OH-terminated α-cristobalite SiO₂(101), 4.9 single SiOH/nm², reaction O-SiH(NMe2)2* + H2O2 → O-Si(NMe2)2(OH)* + H2O (oxidant's insertion; following O-H* + SiH(NMe2)3 → O-SiH(NMe2)2* + HNMe2; the grafted Si is bonded to one O of the surface), 1.63 nm² slab cell / transition-state theory on r2SCAN+rVV10 (remark: not checked against measurements) / log rate (base 10, s⁻¹ per free site) with the gas at 1 Torr as the initial state, at 100 °C 0.1 / log rate (base 10, s⁻¹ per free site) with the gas at 1 Torr as the initial state, at 200 °C 0.4 / log rate (base 10, s⁻¹ per free site) with the gas at 1 Torr as the initial state, at 300 °C 0.7 / log rate (base 10, s⁻¹ per free site) with the gas at 1 Torr as the initial state, at 400 °C 0.9 / log10(k/s⁻¹) from the adsorbed state at 100 °C 2.1 / log10(k/s⁻¹) from the adsorbed state at 200 °C 4.5
(2×1)-reconstructed Si(100) with OH/H-capped dimers (one of each per dimer), every OH on the same side of the row, etch step (*Si)2(*SiH)Si(OH) + HBr(g) → (*Si)2SiBr(OH) + *SiH2 (HBr breaking the Si-Si dimer bond), lateral cell area of 1.18 nm² / transition-state theory on rev-vdW-DF2//r2SCAN+rVV10 (remark: r2SCAN+rVV10 missed its lab check on barriers) / lg(r/s⁻¹) per free surface site at 25 °C, starting from the gas at a pressure of 1 Torr -5.3 / lg(r/s⁻¹) per free surface site at 250 °C, starting from the gas at a pressure of 1 Torr -1.9 / lg(r/s⁻¹) per free surface site at 600 °C, starting from the gas at a pressure of 1 Torr 0.0 / log10(k/s⁻¹) from the adsorbed state at 25 °C -2.6 / log10(k/s⁻¹) from the adsorbed state at 250 °C 4.1 / log10(k/s⁻¹) from the adsorbed state at 600 °C 7.7
Si₀.₅Ge₀.₅(100)(2×1) with one H per dimer atom, etch step (*Ge)2(*GeH)SiH + H2O(g) → (*Ge)2SiH(OH) + *GeH2 (H2O breaking the Si-Ge dimer bond), Si site, starting bonds (Å): H 1.49, Ge 2.38, Ge 2.39, Ge 2.44, cell 1.22 nm² / transition-state theory on ωB97M-V//r2SCAN+rVV10 (remark: r2SCAN+rVV10 missed its lab check on barriers; one random arrangement of the alloy) / lg(r/s⁻¹) per free surface site at 25 °C, starting from the gas at a pressure of 1 Torr -15.9 / lg(r/s⁻¹) per free surface site at 250 °C, starting from the gas at a pressure of 1 Torr -7.9 / lg(r/s⁻¹) per free surface site at 600 °C, starting from the gas at a pressure of 1 Torr -3.5 / log10(k/s⁻¹) from the adsorbed state at 25 °C -9.3 / log10(k/s⁻¹) from the adsorbed state at 250 °C -0.5
amorphous Si3N4 with 4.3 NH2 and 4.3 NH per nm², etch step (*N)2SiF2 + HF(g) → (*N)SiF3 + *NH (HF breaking the Si-N back bond; once the site has reacted with 1 HF), at the Si that starts bonded to F at 1.59, F at 1.61, N at 1.73 and N at 1.75 Å, whose 1.73 Å bond breaks, 1.16 nm² cell / transition-state theory on HSE06-D3(BJ)//r2SCAN+rVV10 with a CCSD(T) cluster correction (remark: r2SCAN+rVV10 missed its lab check on barriers; its edge-sharing tetrahedra may be unusually reactive; one patch of a glass that a learned potential made; one site of one small amorphous model; the surface is metastable, as it has a lower form) / log10 of the rate of passage through the TS in s⁻¹ per free site from the gas-phase reactant at 1 Torr and 25 °C -15.3 / log10 of the rate of passage through the TS in s⁻¹ per free site from the gas-phase reactant at 1 Torr and 250 °C -7.7 / log10 of the rate of passage through the TS in s⁻¹ per free site from the gas-phase reactant at 1 Torr and 600 °C -3.6 / log10(k/s⁻¹) for barrier crossing from the adsorbed state at 25 °C -10.5 / log10(k/s⁻¹) for barrier crossing from the adsorbed state at 250 °C -0.7 / log10(k/s⁻¹) for barrier crossing from the adsorbed state at 600 °C 4.5